Computed values

Compound; Symmetry; Functional; DOS near E_F (about ±0.2 eV) [states/eV per atom]
PdCu3; P63/mmc; HSE03; 0.254
Ag1 B2 C1 Ni1 Y1; I-4m2; LAK; 0.445